First-principles data

Crystal & System & Functional & Remark & Log10 of the net rate per site in s⁻¹, ignoring competing reactions (150 °C) & Log10 of the net rate per site in s⁻¹, ignoring competing reactions (250 °C) & Log10 of the net rate per site in s⁻¹, ignoring competing reactions (350 °C) \\
\hline
amorphous SiO2 with 4.1 OH/nm² & reaction O-[C4H12NSi]* + HfCl4 → O-HfCl3* + [C4H12NSi]Cl at a full inhibitor layer of bis(dimethylamino)dimethylsilane (bound by SiMe2(NMe2)2 + H* → SiC4H12N* + C2H7N; 2.1 per nm²), less one molecule per cell,, 1.45 nm² cell, gas at 10 Pa & transition-state theory on rev-vdW-DF2//r2SCAN+rVV10 & not checked against measurements; one patch of a glass that a learned potential made; the reference layer relaxed to a lower form; the slab has a lower form; with estimated vibrations & -10.7 & -8.9 & -7.6 \\
clean Ru(0001) surface & reaction Hf(NMe2)4 → Hf(NMe2)3* + NMe2* (Hf(NMe2)4 = tetrakis(dimethylamido)hafnium) at a full inhibitor layer of pivalic acid (bound by tBuCOOH → C5H9O2* + ½ H2; 3.8 per nm²), 1.57 nm² cell, gas at 10 Pa & transition-state theory on rev-vdW-DF2//r2SCAN+rVV10 & not checked against measurements; from a constrained structure, not a true saddle; the final products' energy is unknown; with estimated vibrations & -66.0 & -54.7 & -47.0 \\